Crystal  Method  Remark  Calculated insulator gap [eV]
GaN covered by Mg0.5Si0.5O0.91N0.39  dielectric-dependent PBE0  a learned potential made the glass  5.693
amorphous Mg0.7B0.3O1.15 on monolayer WS2  dielectric-dependent PBE0  a learned potential made the glass; this method failed its lab check  7.044
GaN covered by Nb0.8Hf0.2O2.06N0.23  dielectric-dependent PBE0  a learned potential made the glass  4.285
GaSb covered by Mg0.6Ga0.4O1.2  dielectric-dependent PBE0  a learned potential made the glass; this method failed its lab check  5.314
GaN covered by Mg0.8Sc0.2O1.1  dielectric-dependent PBE0  a learned potential made the glass  5.826
WS2 monolayer covered by GexTi1−xO2 (x = 0.9)  dielectric-dependent PBE0  a learned potential made the glass; this method failed its lab check  6.746
GaN covered by Mg0.7Si0.3O1.3  dielectric-dependent PBE0  a learned potential made the glass  7.026
Si covered by Sn0.7Al0.3O1.85  dielectric-dependent PBE0  a learned potential made the glass; this method failed its lab check  3.742
4H-SiC covered by Ga0.6Ta0.4O1.9  dielectric-dependent PBE0  a learned potential made the glass  5.891
MoSe2 monolayer covered by Hf0.8Mg0.2O1.8  dielectric-dependent PBE0  a learned potential made the glass; this method failed its lab check  6.189
4H-SiC covered by Sc0.8Si0.2O1.6  dielectric-dependent PBE0  a learned potential made the glass  6.487
amorphous Al0.8Nd0.2O1.5 on GaN  dielectric-dependent PBE0  a learned potential made the glass; 4f levels left out  6.724
amorphous Sn0.8Al0.2O1.9 on 4H-SiC  dielectric-dependent PBE0  a learned potential made the glass  3.454
WS2 monolayer covered by GaO1.29N0.14  dielectric-dependent PBE0  a learned potential made the glass; this method failed its lab check  4.289
GaN covered by ZrxSi1−xO2 (x = 0.9)  dielectric-dependent PBE0  a learned potential made the glass  5.698
amorphous Ta0.8Al0.2O2.3 on SiGe3  dielectric-dependent PBE0  a learned potential made the glass; this method failed its lab check  5.666
GaN covered by Dy0.6Si0.4O1.24N0.31  dielectric-dependent PBE0  a learned potential made the glass; 4f levels left out  5.349
MoS2 monolayer covered by Ga2O3  dielectric-dependent PBE0  a learned potential made the glass; this method failed its lab check  4.686
amorphous Ti0.8Ga0.2O1.63N0.18 on GaN  dielectric-dependent PBE0  a learned potential made the glass  4.301
WSe2 monolayer covered by MgSiO3  dielectric-dependent PBE0  a learned potential made the glass; this method failed its lab check  7.860
Si3Ge covered by Al2Mg2O5  dielectric-dependent PBE0  a learned potential made the glass; this method failed its lab check  6.592
4H-SiC covered by SixHf1−xO2 (x = 0.6)  dielectric-dependent PBE0  a learned potential made the glass  7.980
GaN covered by Ta0.9La0.1O2.4  dielectric-dependent PBE0  a learned potential made the glass  5.573
4H-SiC covered by Si0.7Ga0.3O1.13N0.48  dielectric-dependent PBE0  a learned potential made the glass  5.990